Computed values

crystal; space group; case; functional; WF [eV]
LaIr₂Si; I4₁/amd; (001) facet; r²SCAN; 3.74